Calculated properties

cubic (3C) Ga3InN4 layer with a thickness of 20 µm and a doping density of 2 × 10¹⁵ cm⁻³ by PBE electron-phonon scattering with PBE bands corrected to HSE06, in an energy-diffusion equation → electron drift velocity at the onset of breakdown 1.03 10⁷ cm/s
20 µm of 3C-AlN, doped to 2e15 cm⁻³ by PBE electron-phonon scattering with PBE bands corrected to HSE06, in an energy-diffusion equation → electron drift velocity at the onset of breakdown 0.921 10⁷ cm/s
cubic (3C) BP layer with a thickness of 20 µm and a doping density of 3 × 10¹⁵ cm⁻³ by PBE electron-phonon scattering with PBE bands corrected to HSE06, in an energy-diffusion equation → electron drift velocity at the onset of breakdown 1.33 10⁷ cm/s
WZ-BN layer (thickness d = 9 µm, doping N = 2 × 10¹⁵ cm⁻³) by PBE electron-phonon scattering with PBE bands corrected to HSE06, in an energy-diffusion equation → electron drift velocity at the onset of breakdown 1.47 10⁷ cm/s
10-µm-thick layer of hexagonal (2H) carbon with a dopant density of 1 × 10^16 cm^-3 by PBE electron-phonon scattering with PBE bands corrected to HSE06, in an energy-diffusion equation → electron drift velocity at the onset of breakdown 1.49 10⁷ cm/s